DFT results

Crystal	System	Method	Remark	Result
non-crystalline In–Ga–Zn oxide with [In]:[Ga]:[Zn] = 2:3:1	O atom (bonded to 1 In, 1 Ga and 1 Zn at 1.94 to 2.15 Å), melt-quench model no. 5, without defects	LAK on r2SCAN geometries	such values missed their lab check; a learned potential made the glass	¹⁷O quadrupolar coupling constant C_Q 3.76 MHz
non-crystalline In–Ga–Zn oxide with [In]:[Ga]:[Zn] = 5:1:3	O atom (neighbours Zn at 1.89 Å (which has 4 O), Zn at 2.01 Å (4 O), Zn at 2.02 Å (4 O), In at 2.31 Å (5 O); 3.3 Å from the defect) at an O vacancy (charge +2; the missing O was bonded to 2 In and 2 Zn; nearest metals In at 2.1 Å, Zn at 2.4 Å, In at 2.5 Å, Zn at 2.7 Å and Zn at 2.9 Å)	LAK on r2SCAN geometries	such values missed their lab check; a learned potential made the glass; includes a lasting rearrangement of the glass	¹⁷O quadrupolar coupling constant C_Q 3.97 MHz; ηQ 0.70
non-crystalline In–Ga–Zn oxide with [In]:[Ga]:[Zn] = 2:1:2	O atom (bonded to 3 In and 1 Zn; 3.16 Å from the defect) at an O vacancy holding one H (charge +1; as H on metal; the missing O was bonded to 2 In and 1 Zn; nearest metals In at 2.0 Å, Zn at 2.1 Å, In at 2.1 Å, Zn at 2.9 Å and Ga at 3.6 Å)	r²SCAN	such values missed their lab check; a learned potential made the glass	¹⁷O quadrupolar coupling constant C_Q 2.22 MHz; ηQ 0.75
amorphous Ga2O3	O atom (bonded to 3 Ga at 1.87 to 1.97 Å), defect-free, quenched sample 5	r2SCAN with semicore states	such values missed their lab check; a learned potential made the glass	¹⁷O quadrupolar coupling constant C_Q 5.18 MHz